Ba₄Co₃NbO₁₂ [P1]; r2SCAN+U; gravimetric heat capacity at constant volume (298 K): 0.388 kJ/(kg K)
Cu2MgSiSe4 [Pmn21]; DFT-r2SCAN; gravimetric heat capacity at constant volume (298 K): 0.372 kJ/(kg K)
Zn₂SeS [R3m]; DFT-r2SCAN; gravimetric heat capacity at constant volume (298 K): 0.382 kJ/(kg K)
CsTmZnSe3 [Cmcm]; r2SCAN+rVV10; gravimetric heat capacity at constant volume (298 K): 0.239 kJ/(kg K)
Sr5Te4Se [I4/mmm]; r2SCAN+rVV10; gravimetric heat capacity at constant volume (298 K): 0.238 kJ/(kg K)
Mg₂MnSnO₆ [R3]; r2SCAN+U; gravimetric heat capacity at constant volume (298 K): 0.570 kJ/(kg K)
samarium oxide bromide [P4/nmm]; r2SCAN+rVV10; gravimetric heat capacity at constant volume (298 K): 0.266 kJ/(kg K)
CuInZrS₃ [P2₁/m]; DFT-r2SCAN; gravimetric heat capacity at constant volume (298 K): 0.381 kJ/(kg K)